Q: What does PBEsol give for Re replacing Si in alpha-FeSi<sub>2</sub> (1 in 16)?
A: The energy of substitution is 2.11 eV.

Task: estimate the SevenNet-0 (machine-learned potential) result for Zn substituting for Al (site 6 of 6) in CoCu3Al6 (P3m1) (1 in 18).
Answer: energy of substitution 0.05 eV

Q: What does r2SCAN give for Pd substituting for Li in LiBa2AgP2 (P-6m2) (1 in 4)?
A: The energy of substitution is 0.56 eV.

Task: estimate the PBEsol result for Pb replacing Mg in MgSc<sub>3</sub>Au<sub>2</sub> (Pmc2<sub>1</sub>) (1 in 4).
Answer: energy of substitution 0.09 eV

Task: estimate the r2SCAN result for Sn replacing Al in ZnGa<sub>8</sub>Al<sub>2</sub> (Cmmm) (1 in 6).
Answer: energy of substitution 0.36 eV

Q: What does SevenNet-l3i5+D3(BJ) (machine-learned potential) give for S substituting for O (5-fold site) in Na2BaMgP2O8 (P-3) (1 in 24)?
A: The energy of substitution is 3.00 eV.

Q: What does MACE-MPA-0 (machine-learned potential) give for Sn replacing Si (site 2 of 2) in Mg<sub>3</sub>Y<sub>2</sub>Si<sub>3</sub>N<sub>8</sub> (Pm) (1 in 6)?
A: The energy of substitution is 3.40 eV.

Q: What does r2SCAN give for Au replacing Zn in hexagonal ZnTe (P6<sub>3</sub>mc) (1 in 18)?
A: The energy of substitution is 1.64 eV.